DFT results

Fe3NiBeSi3 (R3), no spin by r²SCAN -> formation energy -0.22 eV/atom
monoclinic FeMnSr₂O₆ (Cc, No. 9) by r2SCAN+U -> formation energy -2.35 eV/atom
hexagonal PdErGe (P6̄2m, No. 189) by PBE -> formation energy -0.90 eV/atom
rhombohedral Zn₄RbSbAs₂ (R3̄m, No. 166) by r²SCAN -> formation energy -0.32 eV/atom